Formula; Symmetry; System; Method; E_vac − E_CBM [eV]
BaCu2SnSe4; Ama2; (010) surface, ending in Se over 2 Ba, from the bulk band edges; HSE06 hybrid DFT; 2.52
CdGeAsP; I2₁2₁2₁; (110) facet, As termination above CdGe, from the bulk band edges; HSE06 hybrid DFT; 4.27
Cd4Te2SeS; I-42m; (001) surface, ending in half a plane of Cd over 2 Te, from the bulk band edges; HSE06 hybrid DFT; 4.20
W₂MoSe₆; P3m1; (0001) facet, Se termination above W, Se and Se, from the bulk band edges; r2SCAN+rVV10; 4.02
BiCuSe₂; Pnma; (001) facet, Se termination above Cu, from the bulk band edges; r2SCAN+rVV10; 4.69
In₂Cr₃F₈; P1̄; (121) facet, 4 F termination above InCr, from the bulk band edges; HSE06 hybrid DFT; 2.56
C6H12N2O6P2Zn2; P21/c; (10-1) surface, ending in H over half a plane of C, N and OH, from the bulk band edges; r2SCAN+rVV10; 0.61
Y2SnTe4; C2/m; (100) surface, ending in half a plane of Sn over Te, from the bulk band edges; HSE06 hybrid DFT; 3.79
Cu₂ZnSiSe₂S₂; C2; (110) facet, a half layer of Zn termination above Se, from the bulk band edges; r2SCAN meta-GGA; 3.75
Ca₄Ru₂O₉; P2₁/c; (001) facet, O termination above O and O, from the bulk band edges; HSE06 hybrid DFT; 3.79
RbSO2F; P21/m; (001) surface, ending in F over S, from the bulk band edges; HSE06 hybrid DFT; 1.37
Sr3CuIrO6; C2/c; (11-1) surface, ending in Sr over Sr and 2 O, from the bulk band edges; r2SCAN meta-GGA; 1.95
RbLi₆(BO₃)₂F; Pnma; (100) facet, Li₄O₂ termination above F, from the bulk band edges; r2SCAN meta-GGA; -0.38
Ba₃SrNb₂O₉; P3̄m1; (011̄1) facet, Ba termination above O, from the bulk band edges; HSE06 hybrid DFT; 0.30
C₁₀H₈CoN₆O₄S₂; P1̄; (100) facet, H termination above CO (out of CH₂O) and H, from the bulk band edges; r2SCAN+rVV10; 3.64
C₈HN₄O₂Rb; P2₁/c; (101) facet, OH (out of C₃OH) termination above CN (out of CN₂), a half layer of Rb₂C₈O₂N₂, N (out of CN₂), 3 C (out of C₃OH) and N, from the bulk band edges; HSE06 hybrid DFT; 3.76